DFT-LDA predicts that wurtzite AlN with Zn on 8.33% of the cation sites and Ti on 8.33% of the cation sites ((0001) film at +1% biaxial strain, one quasi-random Al40Zn4Ti4N48 cell, uniform polarization reversal through the layered hexagonal structure) (remark: the same calculation in r2SCAN+rVV10 missed its lab check; real films switch at far lower fields) has an intrinsic coercive field for forward switching, from the steepest slope of the energy path of 24.9 MV/cm and an ideal coercive field from the steepest point of the switching energy profile, backward of 24.2 MV/cm.
r²SCAN+rVV10 predicts that polar orthorhombic (Pca21) ZrO<sub>2</sub> with Sr on 6.25% of the cation sites and compensating vacancies on 3.12% of the O sites ((001) film, +2% biaxial strain, Zr<sub>30</sub>Sr<sub>2</sub>O<sub>62</sub> SQS cell, homogeneous polarization switching via Pbcm with O crossing the cation planes) (remark: this method missed its lab check; real films switch at far lower fields) has an intrinsic coercive field for forward switching, from the steepest slope of the energy path of 14.8 MV/cm and an ideal coercive field from the steepest point of the switching energy profile, backward of 14.8 MV/cm.